H2S adsorbed on bare cubic TaN(100), distorted, coverage 0.65 per nm², intact by vdW-DF2 (remark: the same calculation in r2SCAN+rVV10 missed its lab check; the thin slab distorts; the surface is metastable, as it has a lower form; at best metastable, as a reacted form is lower in r2SCAN+rVV10) => E_ads (negative for stable adsorption) -0.61 eV
MoH2Cp2 adsorbed on Si-terminated tetragonal MoSi2(112) precovered with 15.7 Si per nm², lateral cell area: 1.65 nm² by optB88-vdW//rev-vdW-DF2 (remark: the same calculation in rev-vdW-DF2 missed its lab check on clean surfaces; the surface itself rearranges; the layer rearranges into a lower form than its reference; an adsorbed state may be short-lived; the search may have missed a lower arrangement of the layer; the layer is metastable) => adsorption energy (negative values indicate binding) -2.41 eV
Si₂H₆ surface species on a Mo₃Si(110) slab with silicon termination by RPBE//rev-vdW-DF2 (remark: the same calculation in rev-vdW-DF2 missed its lab check; an adsorbate has partly split) => adsorption energy (negative values indicate binding) -0.82 eV, ΔE_form (ref. SiH₄(g) and H₂(g)) -0.70 eV
atomic O adsorbed on amorphous Si2N2O with 1.7 NH2, 3.4 OH and 3.4 NH per nm², surface coverage 0.85 /nm² by r2SCAN+rVV10 (remark: not checked against measurements; one small patch, and a learned potential made the glass; the surface is metastable, as it has a lower form; a bond of the surface opens) => E_ads (negative for stable adsorption) -3.46 eV, E_ads (vs. ½ O₂) -0.63 eV
AlCl3 adsorbed on β-Si3N4(10-10) with 4.5 NH2 and 4.5 NH per nm², coverage 0.76 per nm², intact by RPA+rSE@PBEsol//r2SCAN+rVV10 (remark: not checked against measurements; counts from the monomer, though the vapour can be largely dimers) => E_ads (negative for stable adsorption) -2.57 eV
Hf(MeCp)2Me(OMe) adsorbed on bare TiN(100), molecularly adsorbed at 0.56 per nm² by vdW-DF2 (remark: the same calculation in r2SCAN+rVV10 missed its lab check) => E_ads (negative for stable adsorption) -0.86 eV
atomic F adsorbed on hydroxylated α-Al2O3(1-102), with 4.1 terminal OH and 4.1 bridging OH per nm², coverage 0.82 per nm² by r2SCAN+rVV10 (remark: not checked against measurements; a bond of the surface opens) => E_ads (negative for stable adsorption) -3.34 eV, E_ads (vs. ½ F₂) -2.48 eV
SiMe3(NMe2) adsorbed on α-cristobalite SiO2(101) with 2.4 OSiMe3 and 2.4 OH per nm², molecularly adsorbed at 0.61 per nm² by r2SCAN+rVV10 (remark: not checked against measurements; one of several forms of this termination) => E_ads (negative for stable adsorption) -0.59 eV
acetic acid adsorbed on hydroxylated bixbyite Y2O3(111), with 3.1 bridging OH per nm², molecularly adsorbed at 0.52 per nm² by HSE06-D3//r2SCAN+rVV10 (remark: not checked against measurements; at best metastable, as a reacted form is lower in r2SCAN+rVV10) => E_ads (negative for stable adsorption) -1.52 eV
NF₃ on Ge(100)-(2×1) with each dimer atom capped by a single Cl, molecularly adsorbed at 0.78 per nm² by HSE06-D3//r2SCAN+rVV10 (remark: not checked against measurements; at best metastable, as a reacted form is lower in r2SCAN+rVV10) => E_ads (negative for stable adsorption) -0.11 eV
C(CH₂CH₃)CH₂CH₂CH₂CH ring adsorbed on Co(0001) by RPBE//rev-vdW-DF2 (remark: the same calculation in rev-vdW-DF2 missed its lab check) => adsorption energy (negative values indicate binding) 0.73 eV, ΔE_form (ref. CH₄(g) and H₂(g)) 7.52 eV
O2 adsorbed on chlorinated monoclinic HfO2(-111), with 2.3 terminal Cl and 6.9 bridging Cl per nm², coverage 0.76 per nm², intact by rev-vdW-DF2//r2SCAN+rVV10 (remark: not checked against measurements) => E_ads (negative for stable adsorption) -0.10 eV
SiCl4 adsorbed on Si(111), with one F on each top Si atom, coverage 0.87 per nm², intact by r2SCAN+rVV10 (remark: not checked against measurements; an idealized termination) => E_ads (negative for stable adsorption) -0.28 eV
AlH(CH3)2 adsorbed on Al-terminated θ-CuAl2(001) precovered with 2.2 acac per nm², 1.83 nm² cell, acac: acetylacetonate by optB88-vdW//rev-vdW-DF2 (remark: the same calculation in rev-vdW-DF2 missed its lab check on clean surfaces; the surface itself rearranges; the layer rearranges into a lower form than its reference) => adsorption energy (negative values indicate binding) -1.46 eV
(2,4-dimethylpentadienyl)(ethylcyclopentadienyl)ruthenium adsorbed on hydroxylated monoclinic ZrO2(-111), with 4.5 bridging OH per nm², molecularly adsorbed at 0.75 per nm² by RPBE-D3//r2SCAN+rVV10 (remark: not checked against measurements) => E_ads (negative for stable adsorption) -1.04 eV
SiH2(NMe2)2 adsorbed on Si0.5Ge0.5(100)-(2×1), with one H on each dimer atom, molecularly adsorbed at 0.82 per nm² by HSE06-D3//r2SCAN+rVV10 (remark: not checked against measurements; one random arrangement of the alloy) => E_ads (negative for stable adsorption) -0.67 eV